Compound, Space group, System, Functional, Result
Be2Mn2Al3Rh5Se16, P2, (001) surface, r²SCAN, γ_surf 0.58 J/m²
rhombohedral ordered Sn0.75Ge0.25Te, R3m, "temperature: 600, bands: hse06, carriers: electrons, doping: 19", "AMSET without the carriers' screening of phonons (r2SCAN's bands fitted to HSE06's, with spin-orbit coupling)", "1/τ_POP (electrons, pure crystal, 600 K) 40.9 per ps; AMSET thermopower at n = 10¹⁹ cm⁻³ and T = 600 K -299 uV/K"
monoclinic PtRh, P2/m, -, GGA-PBEsol, calculated density 17.31 g/cm^3; energy relative to competing phases 44 meV atom⁻¹; D(E_F) 1.70 per eV per atom
monoclinic Nb3NiBiPb3O13, Pc, -, r²SCAN, formation energy from the elements -2.12 eV per atom
rhombohedral Cs3Na3Be3B4O12, R3m, -, GGA-PBEsol, largest e_33 over all crystal orientations 0.23 C m⁻²; maximum longitudinal piezoelectric strain coefficient 5.8 pC/N; largest g_33 over all crystal orientations 86.5 mV m/N; max. piezoelectric shear coefficient d_shear 12.3 pC/N; maximum electromechanical coupling coefficient k_t² 0.7 %; minimum principal piezoelectric strain coefficient for a field along the polar axis 0.3 pC/N
hexagonal ReTaSc2C4, P63/mmc, -, r²SCAN, bulk modulus B_0 263 GPa
Bi2SnS4, Pnma, -, SCAN, theoretical smallest direct gap 1.01 eV
hexagonal BiMg3N, P63/mmc, temperature: 300, Boltzmann equation in r2SCAN+rVV10, "average lattice thermal conductivity at 300 K from the Boltzmann transport equation with r2SCAN 3.86 W/m·K; lowest principal lattice thermal conductivity at 300 K from the phonon Boltzmann equation with r2SCAN force constants 3.78 W/m·K; lattice thermal conductivity anisotropy ratio κ_max/κ_min at 300 K (BTE, r2SCAN) 1.06; mean fractional phonon linewidth at T = 300 K from r²SCAN Boltzmann transport calculations 1.89 %; fraction of the phonon thermal conductivity carried by interband tunneling at 300 K (r2SCAN BTE) 11.28 %"
2H-NbLiSe2, -, temperature: 300, "Boltzmann equation in PET-MAD, on a structure that the potential relaxed and DFT didn't", "average κ_L at 300 K (MLIP, BTE) 10.67 W/m·K; highest principal lattice thermal conductivity at 300 K from the Peierls–Boltzmann equation with a machine-learned force field 14.31 W/m·K; lattice thermal conductivity along the least conductive direction at 300 K (BTE, machine-learned potential) 3.39 W/m·K; highest-to-lowest directional ratio of lattice thermal conductivity κ_l at 300 K obtained by solving the BTE with a machine learning potential (MLP) 4.22; average lattice thermal conductivity without isotope scattering at 300 K from the Boltzmann transport equation with a machine-learned interatomic potential 11.32 W/m·K; mean ratio of phonon linewidth to phonon frequency at 300 K from the Boltzmann equation with MLIP force constants 1.97 %"
monoclinic In2AgNaSe4, P2/m, -, Boltzmann equation in r2SCAN+rVV10, "fraction of the phonon thermal conductivity carried by interband tunneling at 300 K (r2SCAN BTE) 36.74 %; lattice thermal conductivity anisotropy ratio κ_max/κ_min at 300 K (BTE, r2SCAN) 1.65; lowest principal lattice thermal conductivity at 300 K from the phonon Boltzmann equation with r2SCAN force constants 0.66 W/m·K; mean fractional phonon linewidth at T = 300 K from r²SCAN Boltzmann transport calculations 7.61 %; average lattice thermal conductivity at 300 K from the Boltzmann transport equation with r2SCAN 0.88 W/m·K"
rhombohedral NbScMg2O6, R3, temperature: 300, "Boltzmann equation in PET-MAD, on a structure that the potential relaxed and DFT didn't", "average κ_L at 300 K (MLIP, BTE) 9.01 W/m·K; highest principal lattice thermal conductivity at 300 K from the Peierls–Boltzmann equation with a machine-learned force field 9.18 W/m·K; lattice thermal conductivity along the least conductive direction at 300 K (BTE, machine-learned potential) 8.93 W/m·K; highest-to-lowest directional ratio of lattice thermal conductivity κ_l at 300 K obtained by solving the BTE with a machine learning potential (MLP) 1.03; average lattice thermal conductivity without isotope scattering at 300 K from the Boltzmann transport equation with a machine-learned interatomic potential 9.05 W/m·K; mean ratio of phonon linewidth to phonon frequency at 300 K from the Boltzmann equation with MLIP force constants 1.60 %"
tetragonal ZnTl2SiTe4, I-42m, -, r²SCAN, shear modulus of elasticity 13 GPa; Young's modulus of elasticity 34 GPa